crystal	space group	case	functional	remark	result
NbC2	P6_3/mmc, No. 194	-	HSE	-	N(E) within ~0.4 eV of E_F 0.281 states/eV per atom
(10-10)-oriented PrBa2SbO6 surface	R-3, No. 148	3.5 Å film	SCAN+rVV10	doubtful: it includes the strain energy of another functional's geometry	γ_surf 1.21 J m⁻²
(010)-oriented Zn2Cd3Se2Te3 surface	Imm2, No. 44	8.7 Å film	r²SCAN	-	ionisation energy 5.42 eV
InNbTaC	P-6m2, No. 187	-	PET-OMat-S (machine-learned potential)	-	ΔH_f -0.44 eV per atom
(100)-oriented PtRuW2 surface	I4/mmm, No. 139	3.9 Å film	HSE	-	theoretical bandgap energy 0.00 eV
Rh3BSn	P4/mbm, No. 127	-	GGA-PBEsol	-	N(E) within ~0.2 eV of E_F 0.318 states/eV per atom; Hill-averaged shear modulus G_H 76.02 GPa; E_VRH 205.0 GPa; C11 323.7 GPa; C12 177.0 GPa; C13 166.3 GPa
Sn2Ag	I4/mmm, No. 139	neutral point defect V_{Sn}, 27-atom cell, Ag-rich	BEEF-vdW	doubtful: it includes the strain energy of another functional's geometry	formation energy E_f 0.27 eV
Ba3Fe3Si2TaO14	P321	neutral O vacancy (site 1 of 3), 46-atom cell	HSE	not the ground state	mean outward relaxation of the nearest neighbours around the defect -0.152 Å; maximum host-atom displacement Δr_max 0.152 Å
Mg2Sc2Cu	I4/mmm	(110) surface, 6.9 Å film	r²SCAN	-	N(E) within ~0.2 eV of E_F 0.935 states/eV per atom
Zn4PdPt3Ba2	P-4m2, No. 115	neutral point defect V_{Zn} (site 2 of 3), 30-atom cell	GGA-PBEsol	-	N(E) within ~0.4 eV of E_F 0.313 states/eV per atom
AuKRbSb	Ama2, No. 40	neutral point defect V_{Au}, 32-atom cell	HSE	-	theoretical largest spacing between adjacent energy levels near the Fermi level 1.212 eV; theoretical energy gap between occupied and unoccupied states 0.000 eV
(010)-oriented Na5RbAs2 surface	Immm, No. 71	4.5 Å film	r²SCAN	-	theoretical direct band gap 0.727 eV
CdBi2	I4122	Ag substituting for Cd, 1 in 8	HSE	-	N(E) within ~0.4 eV of E_F 0.384 states/eV per atom
enargite-type Cu3SbS4	-	point defect Nb_{Sb}, 1 in 4	HSEsol	-	N(E) within ~0.4 eV of E_F 0.015 states/eV per atom
(010)-oriented MoNbTaP3 surface	Amm2, No. 38	8.1 Å film	GGA-PBEsol	doubtful: the cells may differ in a second way, such as a distortion that only some of them made, so their differences needn't come from the stated change	N(E) within ~0.2 eV of E_F 0.675 states/eV per atom
Pd3In	Pm-3m	Cu substituting for In, 25% Cu	r²SCAN	-	N(E) within ~0.4 eV of E_F 0.801 states/eV per atom
Sr2GeSe4	Ama2	Bi substituting for Se (3-fold site), 1 in 16	HSE	-	substitution energy 2.49 eV
GaAlSbAs	Cmmm, No. 65	-	PET-OMAD-S (machine-learned potential)	-	polycrystalline longitudinal sound velocity 4.142 km/s; S-wave velocity of the polycrystalline material 2.077 km/s; θ_D^el 230.8 K
Ti4ZnGeC2	P-6m2	(11-20) surface, 7.6 Å film	LDA	-	N(E) within ~0.2 eV of E_F 0.648 states/eV per atom
GaAl3Rh8Fe2Ag2	I4/mmm, No. 139	-	PBEsol+DMFT	-	theoretical bandgap energy 0.00 eV
HfPo	P6_3/mmc, No. 194	-	HSE	-	N(E) within ~0.2 eV of E_F 0.278 states/eV per atom
MoNb10	C2/m, No. 12	-	HSE	-	N(E) within ~0.4 eV of E_F 1.124 states/eV per atom
(100)-oriented AlNi5Pt6 surface	C2/m, No. 12	19.4 Å film	EAM (force field)	-	γ_surf 2.40 J m⁻²
(010)-oriented Al3Ga4Ag surface	C2/m, No. 12	5.8 Å film	r²SCAN	-	mean nearest-neighbor separation 2.622 Å; slab thickness d between the centres of the outermost atoms 4.366 Å; shortest interatomic contact 2.580 Å